Simulation summary

alpha-aluminum oxide [R-3c], hafnium–yttrium complex (HfAl–YAl), charge 0, spin 1/2, about C3 symmetry, nucleus: Y with 6 O at 2.09 to 2.28 Å, part of the defect, 2.82 Å from the atom with the most spin | DD-PBE0 on HSE06 geometries | Voronoi atomic spin population ρ: 0.149 electrons
Al vacancy close to the SiO2/Al0.25Ga0.75N interface for the two polar orientations of Al0.25Ga0.75N, 5.8 Å into the Al0.25Ga0.75N from interface 1, the metal face, (0001), of Al0.25Ga0.75N against SiO2, at a site bonded to 4 N, Fermi level at the VBM of Al0.25Ga0.75N, against fcc Al | r2SCAN (remark: one site in one model; not converged with the cell's size; not checked against measurements) | formation energy of the defect with charge q = -2: 11.84 eV